Calculated properties

Boltzmann equation in PET-MAD, on a structure that the potential relaxed and DFT didn't predicts that YZr2Ni3InBi2 [Imm2] (temperature: 300) has a direction-averaged lattice thermal conductivity at 300 K from the phonon BTE with a machine-learning interatomic potential of 5.33 W m⁻¹ K⁻¹, a largest eigenvalue of the κ<sub>l</sub> tensor at 300 K (MLIP + BTE) of 5.95 W m⁻¹ K⁻¹, a κ<sub>L</sub> along the lowest-κ direction at 300 K (MLIP, BTE) of 4.45 W m⁻¹ K⁻¹, a highest-to-lowest directional ratio of lattice thermal conductivity κ<sub>l</sub> at 300 K obtained by solving the BTE with a machine learning potential (MLP) of 1.34, a mean lattice contribution to the thermal conductivity at 300 K with all elements monoisotopic (Boltzmann equation, machine-learnt potential) of 5.37 W m⁻¹ K⁻¹ and an average phonon linewidth-to-frequency ratio at 300 K from the Boltzmann transport equation with a machine-learned interatomic potential of 1.00 %.
Boltzmann equation in PET-OMat, on a structure that the potential relaxed and DFT didn't predicts that trigonal CuZn<sub>2</sub>MoO<sub>4</sub> [P-3m1, No. 164] (temperature: 300) has a direction-averaged lattice thermal conductivity at 300 K from the phonon BTE with a machine-learning interatomic potential of 27.28 W m⁻¹ K⁻¹, a largest eigenvalue of the κ<sub>l</sub> tensor at 300 K (MLIP + BTE) of 32.19 W m⁻¹ K⁻¹, a κ<sub>L</sub> along the lowest-κ direction at 300 K (MLIP, BTE) of 17.44 W m⁻¹ K⁻¹, a highest-to-lowest directional ratio of lattice thermal conductivity κ<sub>l</sub> at 300 K obtained by solving the BTE with a machine learning potential (MLP) of 1.85, a mean lattice contribution to the thermal conductivity at 300 K with all elements monoisotopic (Boltzmann equation, machine-learnt potential) of 29.53 W m⁻¹ K⁻¹ and an average phonon linewidth-to-frequency ratio at 300 K from the Boltzmann transport equation with a machine-learned interatomic potential of 0.76 %.
Boltzmann equation in PET-MAD, on a structure that the potential relaxed and DFT didn't gives monoclinic CsRbLa<sub>2</sub>Si<sub>2</sub>O<sub>8</sub> [P2<sub>1</sub>, No. 4] (temperature: 300) a direction-averaged lattice thermal conductivity at 300 K from the phonon BTE with a machine-learning interatomic potential of 1.28 W m⁻¹ K⁻¹, a largest eigenvalue of the κ<sub>l</sub> tensor at 300 K (MLIP + BTE) of 1.50 W m⁻¹ K⁻¹, a κ<sub>L</sub> along the lowest-κ direction at 300 K (MLIP, BTE) of 1.04 W m⁻¹ K⁻¹, a highest-to-lowest directional ratio of lattice thermal conductivity κ<sub>l</sub> at 300 K obtained by solving the BTE with a machine learning potential (MLP) of 1.45, a mean lattice contribution to the thermal conductivity at 300 K with all elements monoisotopic (Boltzmann equation, machine-learnt potential) of 1.29 W m⁻¹ K⁻¹ and an average phonon linewidth-to-frequency ratio at 300 K from the Boltzmann transport equation with a machine-learned interatomic potential of 2.80 %.
Boltzmann equation in PET-MAD, on a structure that the potential relaxed and DFT didn't predicts that CuAuGa2Te4 [I-4] (temperature: 300) has a direction-averaged lattice thermal conductivity at 300 K from the phonon BTE with a machine-learning interatomic potential of 0.67 W m⁻¹ K⁻¹, a largest eigenvalue of the κ<sub>l</sub> tensor at 300 K (MLIP + BTE) of 0.71 W m⁻¹ K⁻¹, a κ<sub>L</sub> along the lowest-κ direction at 300 K (MLIP, BTE) of 0.60 W m⁻¹ K⁻¹, a highest-to-lowest directional ratio of lattice thermal conductivity κ<sub>l</sub> at 300 K obtained by solving the BTE with a machine learning potential (MLP) of 1.17, a mean lattice contribution to the thermal conductivity at 300 K with all elements monoisotopic (Boltzmann equation, machine-learnt potential) of 0.68 W m⁻¹ K⁻¹ and an average phonon linewidth-to-frequency ratio at 300 K from the Boltzmann transport equation with a machine-learned interatomic potential of 6.94 %.